DFT results

Crystal & Space group & Case & Functional & Remark & Result & measured \\
\hline
ordered KYSiSe0.5S3.5 & P1 & - & GW (G0W0@r2SCAN) & - & calculated band gap 4.38 eV & - \\
MgSc4Ir2Cu & R-3m & neutral Ir vacancy, 32-atom cell, from the pure elements & PET-OMAD-S (machine-learned potential) & - & defect formation energy 3.13 eV & - \\
W2Os4GaSn & P4/mmm & - & DFT (LDA) & - & calculated band gap 0.00 eV & - \\
La2Zn7Ga & P-4m2 & neutral vacant Zn site (site 3 of 5), simulation box of 30 atoms & DFT-r2SCAN & - & mean outward shift of the defect site's first shell of neighbours -0.011 Å; largest shift of a host atom 0.235 Å & - \\
ScTaRuIr & F-43m & Zr replacing Ta, substituted fraction x = 1/8 & DFT-PBEsol & - & substitution energy -0.88 eV & - \\
CoNb3S6 & P6322 & Cu replacing Co, substituted fraction x = 1/4 & DFT-r2SCAN & - & lattice constant a 5.774 Å; lattice constant c 11.80 Å; mean distance from the doped site to its 6 nearest neighbours 2.453 Å; change in volume per atom 1.610 % & - \\
CaYPt2 & P4/mmm & neutral vacant Ca site, 32-atom host supercell, chemical potentials taken from the elemental phases & DFT-HSE06 & doubtful: it includes the strain energy of another functional's geometry & defect formation energy 2.47 eV & - \\
Pd3Cu2In & Cmmm & (010) slab, 12.3 Å thick film & DFT-r2SCAN & - & mean distance to the nearest neighbour 2.591 Å; distance between the film's outermost nuclei 10.65 Å; shortest distance between two atoms 2.548 Å & - \\
Ca2SnS4 & Ama2 & neutral Sn-on-Ca antisite defect (5-fold site), simulation box of 28 atoms & optB88-vdW & - & calculated widest gap near the Fermi level 2.171 eV; calculated gap between filled and empty levels 2.171 eV & undoped Ca2SnS4 (orthorhombic): band gap 2.32 eV \\
Pt2Pd7 & P-31m & - & DFT-HSE06 & - & density of states within about 0.2 eV of the Fermi level 1.355 states/eV per atom & - \\
CsAuNH3 & C2/c & K replacing Cs, substituted fraction x = 1/8 & HSE03 & - & calculated widest gap near the Fermi level 0.772 eV; calculated gap between filled and empty levels 0.772 eV & - \\
TiNb2Sn & P42/mmc & neutral vacant Sn site, simulation box of 32 atoms & DFT-r2SCAN & - & mean outward shift of the defect site's first shell of neighbours -0.035 Å; largest shift of a host atom 0.057 Å & - \\
ScInGaN3 & C2 & neutral Sc-on-In antisite defect (site 1 of 2), simulation box of 36 atoms & DFT-HSE06 & - & calculated widest gap near the Fermi level 3.118 eV; calculated gap between filled and empty levels 3.118 eV & - \\
ordered GaP0.25As0.375Sb0.375 & P3m1 & neutral vacant Ga site (site 7 of 8), 48-atom host supercell, chemical potentials taken from the elemental phases & DFT (LDA) & doubtful: it includes the strain energy of another functional's geometry & defect formation energy 3.65 eV & - \\
ordered In0.5Ga0.5N & Pm & Zn replacing In (site 2 of 3), substituted fraction x = 1/6 & DFT (LDA) & doubtful: it includes the strain energy of another functional's geometry & substitution energy 1.01 eV & - \\
ZnGaBi & F-43m & neutral vacant Zn site, 24-atom host supercell, chemical potentials taken from the elemental phases & PET-OMat-S (machine-learned potential) & - & defect formation energy 0.12 eV & - \\
Y4RuCu2Zn & R-3m & (11-20) slab, 4.9 Å thick film & DFT-r2SCAN & - & work function 2.96 eV & - \\
MnGe2 & I4/mcm & - & optB86b-vdW & doubtful: it includes the strain energy of another functional's geometry & energy of formation -0.09 eV per atom & - \\
LaAuZn2Ge & I4mm & Ag replacing Au, substituted fraction x = 1/5 & DFT-PBEsol & - & density of states within about 0.4 eV of the Fermi level 0.388 states/eV per atom & - \\
GaAl7N4P4 & Cm & neutral N vacancy (site 1 of 4), 48-atom cell & DFT-r2SCAN & - & mean outward shift of the defect site's first shell of neighbours 0.028 Å; largest shift of a host atom 0.452 Å & - \\
ordered Sn0.125Ge0.875 & P-4m2 & neutral vacant Ge site (site 2 of 4), 32-atom supercell, Ge-rich conditions & DFT-HSE06 & doubtful: it includes the strain energy of another functional's geometry & defect formation energy 2.37 eV & - \\
ordered MoIn0.5Ga0.5O4 & C2 & - & DFT-HSE06 & - & net moment 0.17 μB per atom & - \\
VW4Si10 & Fmmm & neutral vacant W site (site 2 of 2), simulation box of 45 atoms & DFT-PBEsol & - & density of states within about 0.4 eV of the Fermi level 0.253 states/eV per atom & - \\
VW3N4 & Imm2 & (100) slab, 7.1 Å thick film & r2SCAN+SOC & - & surface energy 2.28 J/m² & - \\